First-principles data

1. Ni(CH3CH(CH2)CH3)(tmeda)Cl adsorbed on Al-terminated Ni2Al3(10-11), tmeda: tetramethylethylenediamine: rev-vdW-DF2 (remark: some starts fell apart, so it may be short-lived) Ni–N bond length in the adsorbate 2.07 Å, C–N bond length in the adsorbate 1.48 Å, Ni–Cl bond length in the adsorbate 2.52 Å